Calculated properties

At the r2SCAN level, rhombohedral Br6 Sr1 Th1 in R-3 ((0001) plane strained biaxially by -2%) shows an ε(0) of 7.

At the PBEsol level, monoclinic K2 Se3 Te1 in Cc shows an ε(0) of 10.